When C on Si's site near the interface of SiO2 on the polar faces of 4H-SiC (0.9 Å into the amorphous SiO2 from interface 2, the C face, (000-1), of 4H-SiC against SiO2, at a site bonded to 1 C + 3 O) is calculated with HSE06 (remark: one site in one model), the net magnetic moment (spin only) in charge state -2 is 0.00 μ_B, the nearest-neighbor distance of the C atom, to O, charge state -2 is 1.403 Å and the IAO charge on the carbon atom (q = -2) is 0.09 e. We ran HSE06 on an As vacancy near the Al2O3/In-terminated InAs(001) interface (2.0 Å into the InAs from interface 1, the upper cation-terminated (001) face of InAs against Al2O3, site bonded to 4 In) (remark: one site in one model; the defect moves or rebonds away from this site) and found that its net magnetic moment (spin only) in charge state +3 is 0.00 μ_B and its smallest In-In interatomic distance across the vacant site (charge state +3) is 4.19 Å. When one H atom on free-standing monolayer h-BN with a vacancy cluster of one N and its three nearest neighbours (as landed) is calculated with RPBE-D3(0) on r²SCAN+rVV10 geometries (remark: bonds of the sheet break open), the M_tot (spin) is 1 μ_B. When one He atom on free-standing graphene with a 16-atom hole (four rings, fused as in pyrene) whose 10 rim atoms each carry one F (bound by physisorption) is calculated with RPBE-D3(0) on r²SCAN+rVV10 geometries (remark: the spin state depends on the k-mesh), the M_tot (spin) is 0.01 μ_B. When a single Cl atom on pristine freestanding graphene (as landed) is calculated with rev-vdW-DF2 on r²SCAN+rVV10 geometries (remark: the spin state depends on the k-mesh), the M_tot (spin) is 0.65 μ_B. We ran HSE06 on oxygen interstitial near the interface between monoclinic ZrO2(001) and amorphous SiO2 (3.6 Å into the monoclinic ZrO2 from interface 1, bonded to 1 O + 3 Zr at charge +2, bonded to 3 Zr at charge -2) (remark: one site in one model; the defect moves or rebonds away from this site) and found that its net magnetic moment (spin only) in charge state 0 is 0.00 μ_B, its nearest-neighbor distance of the O atom, to Zr, charge state 0 is 2.065 Å and its IAO charge on the oxygen atom (q = 0) is -0.79 e. We ran HSE06 on Se-substitutional Si in freestanding ML 1T-ZrSe2 (remark: such sites, shapes and spins missed their lab check) and found that its total spin magnetization for charge state +2 is 0.0 μ_B, its Si–Se bond length to the nearest neighbor (q = +2) is 2.39 Å, its net Bader charge of Si in the +2 charge state is 0.22 e, its total spin magnetization for charge state 0 is 0.0 μ_B, its Si–Se bond length to the nearest neighbor (q = 0) is 2.36 Å and its net Bader charge of Si in the 0 charge state is -0.39 e. We ran HSE06 on an N dangling bond (two Si back-bonds) carrying added F in the interface region of Si3N4 on polar Al0.25Ga0.75N (a-Si3N4/Al0.25Ga0.75N(000-1) N-face, interface 2, 1.8 Å into the a-Si3N4) (remark: one site in one model) and found that its net magnetic moment (spin only) in charge state -1 is 1 μ_B, its nearest-neighbor distance of the F atom, to N, charge state -1 is 1.441 Å, its IAO charge on the fluorine atom (q = -1) is -0.23 e and its largest atomic Hirshfeld spin population, on Si, charge state -1 is 0.44 μ_B.